DFT results

Task: estimate the r²SCAN result for YMgIr$_{4}$ (space group F$\bar{4}$3m, cubic).
Answer: real permittivity ε′ at 633 nm -12 and ε″(633 nm) 44

Task: estimate the r2SCAN+SOC result for TlSn$_{2}$SbO$_{8}$ (space group Cmmm, orthorhombic).
Answer: r2SCAN gap with SOC 0.87 eV